Calculated properties

With LAK on r2SCAN geometries, we obtain for a Zn atom (bonded to 3 O and 1 H; to 4 O without the defect; 1.97 Å from the defect) at an O vacancy holding one H (charge +1; as H on metal; the missing O was bonded to 1 In and 3 Zn; nearest metals Zn at 1.9 Å, In at 1.9 Å, Zn at 2.0 Å, Zn at 3.1 Å and Zn at 3.2 Å) in low-density amorphous InGaZnO$_{4}$ (4.75 g/cm³) (remark: such values missed their lab check; a learned potential made the glass) a C_Q(⁶⁷Zn) of -34.1 MHz.

With PBE0-D3(BJ)//ωB97X-D3(BJ), we obtain for the gas-phase dissociation Ta(NtBu)(NEtMe)3 → Ta(NtBu)(NEtMe)2 + NEtMe (remark: not checked against measurements) a BDE at 0 K of 3.88 eV.

Calculations on the reaction 5/8 WSi2(s) + WBr5(g) → 13/8 W(s) + 5/4 SiBr4(g) with optB88-vdW//rev-vdW-DF2 (remark: this method missed its lab check, putting depositions too far uphill) yield an electronic contribution to the reaction energy of -1.98 eV, a free energy of reaction, ΔG$_{r}$, at 200 °C and a partial pressure of 1 bar for each gas of -2.07 eV, a free energy of reaction, ΔG$_{r}$, at 300 °C and a partial pressure of 1 bar for each gas of -2.09 eV and a free energy of reaction, ΔG$_{r}$, at 400 °C and a partial pressure of 1 bar for each gas of -2.11 eV.

With hybrid DFT (HSE06), we obtain for an O vacancy in amorphous In-Ga-Zn oxide (In:Ga:Zn = 1:2:1) (171-atom sample no. 1) (remark: a learned potential made the glass; not checked against measurements) a long-range E$_{m}$ from the lowest-energy site in the +2 charge state of 1.57 eV.

With rev-vdW-DF2 on r2SCAN+rVV10 geometries, we obtain for one Ga atom on free-standing graphene with a six-atom hole (one ring) (remark: the same calculation in r2SCAN+rVV10 missed its lab check) an E$_{b}$ at the lowest-energy site, relative to the free atom (positive = bound) of 5.62 eV and a ΔE at the most stable site, relative to an adatom on the defect-free sheet of -4.60 eV.

With scalar-relativistic LDA, we obtain for a free pair of neutral fluorine and yttrium atoms (lowest state identified, atoms colliding head-on, vs. initial relative kinetic energy) (remark: not checked against measurements) a r$_{min}$ at 1 eV of 1.362 angstrom, a r$_{min}$ at 3 eV of 1.326 angstrom, a r$_{min}$ at 10 eV of 1.231 angstrom, a r$_{min}$ at 30 eV of 1.073 angstrom, a r$_{min}$ at 100 eV of 0.856 angstrom and a r$_{min}$ at 300 eV of 0.659 angstrom.

Calculations on the reaction Al (adatom) + Ga (top layer) → Al (top layer) + Ga (adatom) (an adatom's exchange into the top layer) on clean GaN (10$\bar{1}$0) (1.32 nm² surface cell) with rev-vdW-DF2//r2SCAN+rVV10 (remark: not checked against measurements) yield a reaction barrier of 1.03 eV and a reverse activation barrier E$_{a}$(rev) of 2.75 eV.

Calculations on wurtzite-structure ZnO with 4.17% of its cation sites occupied by Sr (σ = 0, single SQS configuration, Zn$_{46}$Sr$_{2}$O$_{48}$) with r2SCAN+rVV10 (remark: this method missed its lab check) yield an ε$_{xx}$^∞ (x ⊥ c) of 4.33 and an ion-clamped dielectric constant parallel to c of 4.38.

With r2SCAN+rVV10, we obtain for Mo(NMe2)4 adsorbed on Mo(110), with half a layer of O in threefold hollows (2×1) (undissociated, 0.89 molecules/nm²) (remark: not checked against measurements) an E$_{ads}$ (negative for stable adsorption) of -2.79 eV.

With scalar-relativistic r2SCAN, we obtain for an isolated pair of neutral Al and Zn atoms (lowest electronic state found, positive if the Zn end is positive) a μ(R = 1.1 Å) of -0.24 D, a μ(R = 1.2 Å) of -0.22 D, a μ(R = 1.3 Å) of -0.17 D, a μ(R = 1.4 Å) of -0.09 D, a μ(R = 1.5 Å) of 0.01 D and a μ(R = 1.6 Å) of 0.45 D.

With PBEsol ΔSCF on r2SCAN geometries, we obtain for a Pb dopant on a Ga site (Pb$_\text{Ga}$) in β-Ga$_{2}$O$_{3}$ (C2/m, no. 12) (charge +1, on the Ga site with 6 O at 1.94 to 2.07 Å, atom: O with 2 Ga at 1.86 to 1.97 Å and 1 Pb at 2.11 Å, 2.1 Å from the defect) (remark: such values missed their lab check) an O 1s core-level shift relative to the same site in the perfect crystal of 0.52 eV and an O 1s XPS chemical shift vs. the mean of all oxygen sites in the defect-free crystal of 0.30 eV.

Calculations on an O atom (in ClMoO2; bonded to Mo, and to Al of the surface; one of 2 alike) of the adsorbed product of the step MoO2Cl2 → MoO2Cl* + Cl* on bare Al(111) (coverage 0.91 per nm²) with PBEsol ΔSCF on r2SCAN+rVV10 geometries (remark: not checked against measurements; not fully relaxed in its magnetic state; the product may have lower forms) yield an O 1s BE shift (after adding the work function of the surface without adsorbates, reference: O attached to Mo in MoO$_{2}$Cl$_{2}$ vapor) of -4.38 eV.

Calculations on substitutional S on the Ni sublattice at the Σ9 (221)/[1$\bar{1}$0] STGB in CsCl-type NiAl (0.74 nm² per solute atom) with RPBE (remark: not checked against measurements; the cut leaves faces that lie above the crystal's plain ones) yield a change in ideal work of separation per segregant atom, Rice-Wang thermodynamic model, segregant remaining at its as-fractured site (negative if embrittling) of -2.94 eV.

Calculations on a (11$\bar{2}$0)-oriented surface of lithium niobium oxide LiNbO$_{3}$ (R3c, no. 161) (LiNbO3-type structure, 15.4 Å slab, relaxed in the 1×1 cell, a corrugated cut whose sides interlock by 0.73 Å, with O outermost on both sides, for the outermost O atom) with DFT (r2SCAN) (remark: a lower structure may be missing) yield an out-of-plane displacement Δz from the bulk site (positive outward) of -0.02 angstrom, an in-plane displacement from the bulk position of 0.61 angstrom, a Bader charge of -0.94 e and a d$_{min}$(O-Nb) of 1.717 angstrom.

With DFT (r2SCAN), we obtain for a free-standing 0.57 nm diameter [100] nanowire of WSi2 (I4/mmm) (6 atoms per repeat, as W2Si4) (remark: not checked against measurements; partly reconstructed from the ideal cut) an E − E$_{bulk}$ per atom at 0 K of 1.563 eV per atom and an energy relative to bulk, normalised to the nominal surface area (T = 0 K) of 2.63 J/m2.

Calculations on the gas-phase reaction Si(CH3)3(OCH3) + Si(NH2)4 → Si(CH3)3(NHSi(NH2)3) + CH3OH (second reactant: a molecular model of an amino group; surface modeled: silicon nitride) with r2SCAN-D4//ωB97X-D3(BJ) (remark: not checked against measurements) yield a H(TS) − H(separated reactants) at 298 K on the singlet (S = 0) surface of 126.0 kJ/mol.

Calculations on the ZrCl$_{4}$ + SiCl$_{3}$ → ZrCl$_{3}$ + SiCl$_{4}$ TS (abstraction, gas phase) (doublet reaction channel) with ωB97X-D3(BJ) yield a fragment spin population of reactant 1 of 0.47.

With ωB97X-D3(BJ), we obtain for the product complex of the gas-phase reaction Al(CH3CH(CH3)O)(CH3)2 + Si(OH)(CH3)(OSiH3)2 → Al(OSi(CH3)(OSiH3)2)(CH3)2 + CH3CH(CH3)OH (singlet; second reactant: a molecular model of a silanol beside a methyl; surface modeled: a low-k organosilicate) an entropy with respect to the infinitely separated reactants (298 K, 1 bar) of -231.6 J/(mol K) and a sum of Hirshfeld atomic charges Σq over the fragment from reactant 1 of 0.12 e.

Calculations on the gas-phase reaction AsH2I → AsH + HI with ωB97M-V (remark: spin-contaminated) yield an imaginary frequency of the transition state (absolute value) of 460 1/cm, a d(As-H) of the breaking bond in the transition state of 1.898 angstrom, a d(As-I) of the breaking bond in the transition state of 3.630 angstrom and a R$_{TS}$(I-H) for bond formation of 1.744 angstrom.

Calculations on O2 Si1 (P3$_{1}$21, no. 152) (trigonal α-quartz lattice, stretched along [10$\bar{1}$0], other strains unconstrained) with DFT (r2SCAN) yield an ε$_{trans}$ along [$\bar{1}$2$\bar{1}$0] at ε$_{axial}$ = +12.5% of -2.1 %, an ε$_{trans}$ along [$\bar{1}$2$\bar{1}$0] at ε$_{axial}$ = +15% of -2.5 %, an ε$_{trans}$ along [$\bar{1}$2$\bar{1}$0] at ε$_{axial}$ = +17.5% of -2.8 %, an ε$_{trans}$ along [$\bar{1}$2$\bar{1}$0] at ε$_{axial}$ = +20% of -3.0 %, an ε$_{trans}$ along [$\bar{1}$2$\bar{1}$0] at ε$_{axial}$ = +22.5% of -3.2 % and an ε$_{trans}$ along [$\bar{1}$2$\bar{1}$0] at ε$_{axial}$ = +25% of -3.4 %.

With HSE06-D3//r2SCAN+rVV10, we obtain for tricarbonyl(1,3-cyclohexadiene)ruthenium adsorbed on amorphous Si2N2O with 1.7 NH2, 3.4 OH and 3.4 NH per nm² (coverage 0.85 per nm², intact) (remark: not checked against measurements; one small patch, and a learned potential made the glass; the surface is metastable, as it has a lower form) an E$_{ads}$ (negative for stable adsorption) of -0.89 eV.

Calculations on gaseous Mg(OH)(OtBu) (name: (tert-butoxo)(hydroxo)magnesium) with binary-encounter-Bethe (BEB) theory on Hartree-Fock orbitals with an ωB97M-V threshold (remark: not checked against measurements) yield an electron collisional ionisation rate coefficient in a Maxwellian plasma with kT_e = 2 eV of 3.8e-16 m³/s, an electron collisional ionisation rate coefficient in a Maxwellian plasma with kT_e = 3 eV of 3.1e-15 m³/s, an electron collisional ionisation rate coefficient in a Maxwellian plasma with kT_e = 5 eV of 2.1e-14 m³/s and an electron collisional ionisation rate coefficient in a Maxwellian plasma with kT_e = 10 eV of 1.1e-13 m³/s.

With DFT (r2SCAN), we obtain for an O atom (bonded to 2 In and 1 Ga; 2.77 Å from the defect) at interstitial H (charge -1; as H on metal; nearest metals Zn at 1.8 Å, In at 1.9 Å, Ga at 2.9 Å, Zn at 3.1 Å and In at 3.1 Å) in amorphous In-Ga-Zn-O (In:Ga:Zn = 3:2:1) (remark: such values missed their lab check; a learned potential made the glass; usually not the lowest form at this charge) a ¹⁷O NMR quadrupolar coupling parameter C_Q of 5.03 MHz and a η$_{Q}$ of 0.34.

With B2GP-PLYP-D3(BJ)//ωB97X-D3(BJ), we obtain for ion-pair production in the gas phase (e + RuCl(CO)$_{3}$ → Ru(CO)$_{3}$⁺ + Cl⁻ + e) (remark: not checked against measurements) a thermochemical threshold E$_{th}$(0 K) of 7.52 eV.

Calculations on a C atom (in C2H6Al; bonded to 3 H and Al; C-Al 2.00 Å) of reacted AlMe2Cl (split into C2H6Al (on O) and Cl (on Zn)) on hydroxylated wurtzite ZnO(0001), with 5.6 bridging OH per nm² (coverage 0.92 per nm²) with r2SCAN+rVV10 (remark: the slab has an unscreened polarization field; other products may be lower) yield a length of the shortest carbon–hydrogen bond of 1.09 angstrom, a length of the longest carbon–hydrogen bond of 1.10 angstrom and a height above the topmost non-hydrogen atom of the adsorbate-free surface of 1.1 angstrom.

Calculations on TiO$_{2}$ (rutile phase, 8-f.u. supercell, 1 Ti replaced with Si) ((001)-oriented film under -2% biaxial strain, space group C2/m) with DFT (PBEsol) (remark: not checked against measurements) yield a strain energy referenced to the fully relaxed, stress-free cell of 26.7 meV per formula unit and an average in-plane stress σ$_{avg}$ (> 0 for tension) of -7.4 GPa.

Calculations on the Cr(110)/wz-AlN(0001)/Cr(110) heterostructure under short-circuit conditions (t$_{FE}$ = 8 cation layers, Cr (bcc) strained to the FE, abrupt interfaces, single domain) with LDA on r2SCAN+rVV10 geometries (remark: the same calculation in r2SCAN+rVV10 missed its lab check; includes any change in the interface's bonding) yield an n-type Schottky barrier for P away from the electrode relative to P toward it of -0.71 eV.

With a collision-limit estimate on ωB97M(2)//PBE0-D3(BJ), we obtain for the gas-phase reaction AlH2(hmds) → AlH2 + hmds (hmds: bis(trimethylsilyl)amido) (remark: not checked against measurements) a log10 of an upper bound on the high-pressure rate constant in s⁻¹ at 200 °C of -32.6, a log10 of an upper bound on the high-pressure rate constant in s⁻¹ at 300 °C of -23.5 and a log10 of an upper bound on the high-pressure rate constant in s⁻¹ at 400 °C of -17.2.

With transition-state theory on ωB97M(2)//PBE0-D3(BJ), we obtain for the gas-phase reaction HfCl3(NHiPr) → HfHCl3 + HN=CMe2 (remark: not checked against measurements; the saddle lies below the separated products) a log10 of the high-pressure-limit rate constant in s⁻¹ at 200 °C of -5.0, a log10 of the high-pressure-limit rate constant in s⁻¹ at 300 °C of -1.2 and a log10 of the high-pressure-limit rate constant in s⁻¹ at 400 °C of 1.0.

Calculations on germanium-doped wurtzite AlN (6.25% of the cation sites) with 2.08% compensating cation vacancies (σ = 0, single SQS configuration, Al$_{44}$Ge$_{3}$N$_{48}$) with r2SCAN+rVV10 yield a longitudinal wave velocity along the c axis at constant electric displacement of 10.70 km/s.

Calculations on Ta((CH3)3CN)(N(CH3)2)3 adsorbed on Al-terminated Al3Ta(110) with detailed balance with unit sticking on optB88-vdW//rev-vdW-DF2 (remark: the same calculation in rev-vdW-DF2 missed its lab check on binding energies) yield a log10 of the rate constant for desorption in s⁻¹ at 200 °C of -4.6, a log10 of the rate constant for desorption in s⁻¹ at 300 °C of 0.2 and a log10 of the rate constant for desorption in s⁻¹ at 400 °C of 3.5.

With DFT (r2SCAN), we obtain for Pd on Al's site at the superlattice intrinsic stacking fault on (111) in intermetallic Al$_{3}$Sc (Pm$\bar{3}$m, no. 221) (rigid-body shift (1/3)[$\bar{1}$$\bar{1}$2]) (remark: not checked against measurements; the reference site may not be converged) an E$_{seg}$ at the site nearest the fault plane, negative for binding of -0.193 eV and a Δγ per 1% of sites (dilute random solution estimate) of -7.5 mJ/m².